Calculated properties

pristine GaAs(110), Cl atom (bonded to Ga of the surface) of reacted HCl (split into Cl (on Ga) and H (on As)), at a coverage of 0.74/nm² by r2SCAN+rVV10 (remark: other products may be lower) -> Cl(adsorbate)-Ga(surface) bond distance 2.22 angstrom, height along the surface normal, measured from the adsorbate-free slab's topmost heavy atom 1.4 angstrom
silanol-terminated SiO2 (α-cristobalite, (101) face) with 4.9 single ≡Si–OH sites per nm², Cl atom (bonded to Ga; accepting an H bond from O; one of 3 alike) of intact adsorbed GaCl3, at a coverage of 0.61/nm² by r2SCAN+rVV10 -> bonded Cl–Ga distance 2.16 angstrom, hydrogen-bond distance to the H of the donor O–H group 2.26 angstrom, height along the surface normal, measured from the adsorbate-free slab's topmost heavy atom 2.2 angstrom